Compound & Symmetry & Method & Result \\
\hline
Na$_5$LiCl$_6$ & #12 & DFT (r2SCAN) & principal component of the electric field gradient at the lithium site -0.013 ×10²¹ V/m²; EFG asymmetry parameter η at the Li site 0.28; abs(C$_Q$) for Li 0.012 MHz; position of the highest-frequency peak in the lithium NQR spectrum 0.006 MHz \\
C2H2CdClN3 & C2/c & hybrid DFT (HSE06) & computed minimum direct band gap 5.23 eV; computed band gap with SOC 5.04 eV \\
Rb$_2$LiCl$_3$ & #63 & r²SCAN+rVV10 & NN Li–Cl separation 2.35 angstrom; NN Rb–Cl separation 3.26 angstrom \\
Ca$_5$Sn$_3$S$_{11}$ & #2 & r²SCAN+rVV10 & convex hull distance ΔE$_{hull}$ 89 meV per atom; cohesive energy E$_c$ 4.38 eV per atom; theoretical density 3.14 g cm⁻³; ΔE$_f$ with SOC -1.464 eV per atom \\